DFT-r2SCAN run on CsCNSe (100) surface in Pnma, orthorhombic, 12.1 Å film finished: surface energy = 0.14 J/m2
PET-MAD-S 1.6 (machine-learned potential) run on Ba4GeBr4 in C2/m, (110) surface, 13.5 Å film finished: surface energy = 0.48 J/m2
DFT-HSE06 run on Nb4VGa3 in I4/mcm, (101) surface, 11.1 Å film (remark: doubtful: it includes the strain energy of another functional's geometry) finished: surface energy = 2.43 J/m2
DFT-r2SCAN run on K5HBr4 (110) surface in I4/mmm, tetragonal, 13.0 Å film finished: surface energy = 0.11 J/m2
DFT-PBEsol run on CaAuP (11-20) surface in P63/mmc, hexagonal, 4.2 Å film finished: surface energy = 1.04 J/m2
DFT-HSE06 run on Mg6Pt2Ag (10-11) surface in P-3m1, trigonal, 7.2 Å film (remark: doubtful: it includes the strain energy of another functional's geometry) finished: surface energy = 0.87 J/m2
HISS run on FeZn2 (001) surface in Cmcm, orthorhombic, 4.2 Å film (remark: doubtful: it includes the strain energy of another functional's geometry) finished: surface energy = 1.04 J/m2
optB88-vdW run on TlAsTe2 in R3m, (11-20) surface, 4.2 Å film (remark: doubtful: it includes the strain energy of another functional's geometry) finished: surface energy = 0.30 J/m2